DFT results

At the r2SCAN level, Mg2Ni5ZnB2 (space group P4/mbm) shows a mean Bader charge (Mg) of 1.62 e, a mean Bader charge (Ni) of -0.47 e, a mean Bader charge (Zn) of 0.01 e and a mean Bader charge (B) of -0.45 e.

At the r2SCAN+U level, K2UCl4F2 (space group P-1) shows a formation energy of -2.7 eV/atom.